Calculations on Ni3Cu3Al2 [P-4m2] ((110) plane strained biaxially by -0.5%) with PET-OMat-S (machine-learned potential) yield a strain-induced change in total energy of 0.483 meV atom⁻¹ and an average in-plane normal stress (+ tensile, − compressive) of -1.328 GPa.
Calculations on příbramite (copper antimony diselenide) [Pnma] (-3% (010) biaxial strain, out-of-plane dimension fixed) with PBE yield a strain-induced change in total energy of 14.06 meV atom⁻¹ and an average in-plane normal stress (+ tensile, − compressive) of -3.273 GPa.
Calculations on InAlAsSb [R3m] (sheared by +6.75% between the [0001] and [11-20] axes) with PBEsol yield a strain-induced change in total energy of 9.453 meV atom⁻¹ and a shear component of the stress tensor of 1.570 GPa.
With r²SCAN, we obtain for InAl5N6 [Cm] (+1.2% biaxial strain in the (100) plane) a strain-induced change in total energy of 3.521 meV atom⁻¹ and an average in-plane normal stress (+ tensile, − compressive) of 4.348 GPa.
With rigid-ion Morse (force field), we obtain for MgZn5O6 [Cm] (-2% uniaxial strain along [100]) a strain-induced change in total energy of 1.368 meV atom⁻¹ and an axial stress under uniaxial loading (tensile positive) of -1.810 GPa.
Calculations on NaLiTa2O6 [R3] (-0.75% uniaxial strain parallel to [0001]) with PBE yield a strain-induced change in total energy of 0.450 meV atom⁻¹ and an axial stress under uniaxial loading (tensile positive) of -1.434 GPa.
Calculations on α-tin monoxide [P4/nmm] (+1.6% (001) biaxial strain, out-of-plane dimension fixed) with LDA yield a strain-induced change in total energy of 5.132 meV atom⁻¹ and an average in-plane normal stress (+ tensile, − compressive) of 3.038 GPa.
Calculations on silica [Pna21] ((001) plane strained biaxially by -1.5%) with PET-MAD-S 1.6 (machine-learned potential) yield a strain-induced change in total energy of 1.366 meV atom⁻¹ and an average in-plane normal stress (+ tensile, − compressive) of -0.930 GPa.
With Stillinger-Weber (force field), we obtain for ZnCdSSe [Pm] (+2% uniaxial strain parallel to [010]) a strain-induced change in total energy of 2.813 meV atom⁻¹ and an axial stress under uniaxial loading (tensile positive) of 1.903 GPa.
With PBE, we obtain for zinc germanium nitride [P3m1] ((10-10) plane strained biaxially by +1.6%) a strain-induced change in total energy of 5.153 meV atom⁻¹ and an average in-plane normal stress (+ tensile, − compressive) of 4.330 GPa.
Calculations on WMoCuAl5 [P4/mmm] ((001) plane strained biaxially by -1.6%) with PW91 yield a strain-induced change in total energy of 8.945 meV atom⁻¹ and an average in-plane normal stress (+ tensile, − compressive) of -6.255 GPa.
With LDA, we obtain for SnPbSeTe [P21/m] (-2.4% biaxial strain in the (100) plane) (remark: doubtful) a strain-induced change in total energy of 11.32 meV atom⁻¹.
Calculations on zinc-blende cadmium sulphide (-0.75% uniaxial strain parallel to [111]) with RPBE yield a strain-induced change in total energy of 0.300 meV atom⁻¹ and an axial stress under uniaxial loading (tensile positive) of -0.466 GPa.
Calculations on Mn3Ga [P21/m] ((010) plane strained biaxially by +0.5%) with SevenNet-l3i5 (machine-learned potential) (remark: doubtful) yield a strain-induced change in total energy of 0.493 meV atom⁻¹ and an average in-plane normal stress (+ tensile, − compressive) of 1.292 GPa.
Calculations on Hf2NbO6 [P-3m1] (+3% biaxial strain in the (0001) plane, other dimensions held) with r²SCAN (remark: doubtful) yield a strain-induced change in total energy of 32.31 meV atom⁻¹.
With PBEsol, we obtain for In2GaP2Sb [P3m1] (sheared by +3% between the [0001] and [11-20] axes) a strain-induced change in total energy of 1.876 meV atom⁻¹ and a shear component of the stress tensor of 0.755 GPa.
With AM05, we obtain for ordered Cd0.5Zn0.5F2 [Cmmm] (-2% uniaxial strain parallel to [100]) a strain-induced change in total energy of 1.736 meV atom⁻¹ and an axial stress under uniaxial loading (tensile positive) of -2.348 GPa.
With vdW-DF-cx, we obtain for WMo3S8 [Cm] (-1% uniaxial strain along [010]) a strain-induced change in total energy of 1.252 meV atom⁻¹ and an axial stress under uniaxial loading (tensile positive) of -2.328 GPa.
With PBEsol, we obtain for Cd4SSeTe2 [Pm] ((001) plane strained biaxially by -1.2%) a strain-induced change in total energy of 2.043 meV atom⁻¹ and an average in-plane normal stress (+ tensile, − compressive) of -0.788 GPa.
With PBEsol, we obtain for Na2SrV4O12 [P4/nbm] (+3% [110] uniaxial strain, lateral dimensions fixed) a strain-induced change in total energy of 2.786 meV atom⁻¹ and an axial stress under uniaxial loading (tensile positive) of 2.168 GPa.
With MACE-MPA-0 (machine-learned potential), we obtain for ordered Ge0.5Si0.5O2 [C2] ((010) plane strained biaxially by +2%) a strain-induced change in total energy of 3.639 meV atom⁻¹ and an average in-plane normal stress (+ tensile, − compressive) of 1.763 GPa.
With PET-MAD-S 1.6 (machine-learned potential), we obtain for SnSi7 [Pm] (-0.5% biaxial strain in the (001) plane) a strain-induced change in total energy of 0.453 meV atom⁻¹ and an average in-plane normal stress (+ tensile, − compressive) of -0.674 GPa.
With PET-OMAD-S+D3(BJ) (machine-learned potential), we obtain for Ca3Zn6As3BiP2 [P31m] (+1.6% uniaxial strain parallel to [11-20]) a strain-induced change in total energy of 1.695 meV atom⁻¹ and an axial stress under uniaxial loading (tensile positive) of 1.723 GPa.
With PET-OMat-S (machine-learned potential), we obtain for TaNbMo2Co12 [P-6m2] ((0001) plane strained biaxially by +0.5%) a strain-induced change in total energy of 0.900 meV atom⁻¹ and an average in-plane normal stress (+ tensile, − compressive) of 2.438 GPa.